First-principles data

| Crystal | Case | Theory | Remark | Result |
|---|---|---|---|---|
| Ge(111) with each topmost Ge atom capped by a single H | band of the bend of GeH bonded to three Ge (8 modes per cell) at the reacting site after the step Ge-H* + MoO2Cl2 → Ge-MoO2Cl* + HCl, A_cell = 1.2 nm² | r²SCAN+rVV10 | not checked against measurements; the product may have lower forms | absolute IR intensity A per cell (E-field perpendicular to the surface) 0.3 km/mol |
| Sc in place of one Pt atom 2.3 Å below the Pt(111) surface | - | RPBE on rescaled rev-vdW-DF2 geometries | the same calculation in rev-vdW-DF2 missed its lab check on pure metals | Sc_Pt defect formation energy with chemical potentials from solid Sc and solid Pt -4.49 eV; segregation energy relative to the equivalent site 4.6 Å below the surface (negative if this site is favored) -0.38 eV |